compound  space group  method  remark  highest-frequency Γ mode without LO–TO splitting [cm-1]
In2Se2S  Cm, #8  rVV10  without LO-TO splitting  277
calcium pyrophosphate  C2/m, #12  DFT-PBEsol  without LO-TO splitting  1079